{"compound": "monoclinic K2SiSeS2", "space_group": "#12", "method": "r2SCAN+rVV10", "S 3p-band center vs. VBM (occupied states) [eV]": -2.23}
{"compound": "orthorhombic LiTl2CdCl5", "space_group": "#36", "method": "r2SCAN+rVV10", "Cl 3p-band center vs. VBM (occupied states) [eV]": -2.32}
{"compound": "orthorhombic GaCrTe3", "space_group": "#62", "method": "r2SCAN+rVV10", "Te 5s-band center vs. VBM (occupied states) [eV]": -11.21, "Te 5p orbital occupancy per atom": 4.3, "Te 5p-band center vs. VBM (occupied states) [eV]": -2.71}
{"compound": "trigonal KPbRhCl6", "space_group": "#163", "method": "r2SCAN+rVV10", "Rh 4d-band center vs. VBM (occupied states) [eV]": -2.24, "Cl 3p orbital occupancy per atom": 5.4, "Cl 3p-band center vs. VBM (occupied states) [eV]": -2.64}